Compound	Symmetry	Case	Method	Remark	Energy of substitution [eV]
Ga3AlAs3Sb	Pm	Cd substituting for Al, 1 in 4	PW91	doubtful: it includes the strain energy of another functional's geometry	1.06
1T-vanadium disulfide	-	tellurium-for-sulfur substitution, on 1 of 18 sublattice sites	r²SCAN+D3(BJ)	-	1.07
MoTiSi	Ima2	germanium-for-silicon substitution, on 1 of 8 sublattice sites	PBE	-	0.75
MoNbZr₂N₄	Pmm2	lead-for-niobium substitution, on 1 of 4 sublattice sites	LDA	-	4.41
Li3N	P6/mmm	Cd substituting for Li (6-fold site), 1 in 24	LDA	doubtful: it includes the strain energy of another functional's geometry	2.28
Al₅GaP₃As₃	P3m1	lead-for-aluminum substitution (site 3 of 5), on 1 of 20 sublattice sites	r²SCAN	-	2.74
Mo₂SeTe₃	P3m1	chlorine-for-tellurium substitution (site 3 of 3), on 1 of 12 sublattice sites	rev-vdW-DF2	doubtful	-0.29
ZrTiS3Se	P3m1	As substituting for Se, 1 in 4	rev-vdW-DF2	-	1.81
HfWO4	Cmmm	In substituting for W, 1 in 4	PET-OMAD-S (machine-learned potential)	-	-1.46
NiAs-type SnPt	P6₃/mmc	nickel-for-platinum substitution, on 1 of 16 sublattice sites	PBE	-	0.65
MgZnO2	P3m1	N substituting for O (next to 3 Mg and 1 Zn), 1 in 18	WC	doubtful: it includes the strain energy of another functional's geometry	5.48
MoNbS₂Se₂	P3m1	antimony-for-molybdenum substitution, on 1 of 4 sublattice sites	SCAN	doubtful: it includes the strain energy of another functional's geometry	4.29
CuAl2-type Ta2Ni	I4/mcm	Zn substituting for Ni, 1 in 8	r²SCAN	-	0.96
rhombohedral barium titanate	-	cesium-for-barium substitution, 1-in-7 doping, with -1.6% equibiaxial strain parallel to (0001)	PET-MAD-S 1.6 (machine-learned potential)	-	4.89
Ge₅Si₅C₂	Pm	gallium-for-germanium substitution (site 2 of 5), on 1 of 20 sublattice sites	PBE	doubtful: it includes the strain energy of another functional's geometry	0.30
Al₃Cu	P4/mmm	indium-for-aluminum substitution (next to 12 Al), on 1 of 24 sublattice sites	PBEsol+D3(BJ)	doubtful: it includes the strain energy of another functional's geometry	0.67
GaScAlN₃	I4mm	cadmium-for-gallium substitution, on 1 of 5 sublattice sites	PBEsol	-	2.85
Hf2TiC3	P-3m1	Mn substituting for Ti, 1 in 4	PBE	-	2.71
InScN₂	R3̄m	oxygen-for-nitrogen substitution, biaxial ε∥ = +1.2% in (0001) ({111} in cubic indices), 1/14 substitution	MACE-MPA-0+D3(BJ) (machine-learned potential)	-	-2.55
Rb₂BrI	P4/mmm	sulfur-for-iodine substitution, on 1 of 8 sublattice sites	PBEsol	-	2.84
Sb₄S₃Te₃	-	tin-for-antimony substitution (site 2 of 2) in a sheet, on 1 of 8 sublattice sites	SCAN	doubtful: it includes the strain energy of another functional's geometry	-0.05
PbSn4SeTe4	Fmm2	Sb substituting for Te (site 2 of 4), 1 in 12	LDA	doubtful: it includes the strain energy of another functional's geometry	0.94
Al₂Ru	I4/mmm	iron-for-ruthenium substitution, 1-in-9 doping, with -0.5% equibiaxial strain parallel to (001)	SevenNet-l3i5 (machine-learned potential)	-	1.24
C15 Mo₂Zr	-	tungsten-for-zirconium substitution, on 1 of 8 sublattice sites	LDA	doubtful: it includes the strain energy of another functional's geometry	1.69